First-principles data

DFT (PBE) run on trigonal MgZnO₂ in #156 finished: lattice constant a = 3.298 Å, lattice constant c = 5.202 Å
DFT (PBEsol) run on HfSnMoS₆, gallium-for-tin substitution in a sheet, 1 out of 4 (remark: doubtful) finished: ionization potential = 5.56 eV
PET-OMAD-S (machine-learned potential) run on rhombohedral Si₂CGe in #160, (11-20)-oriented surface, 6.9-Å-thick slab finished: surface energy = 0.74 J/m²
DFT (PBEsol) run on tetragonal Th₄CdCu in #97 finished: volume = 26.4 Å³ per atom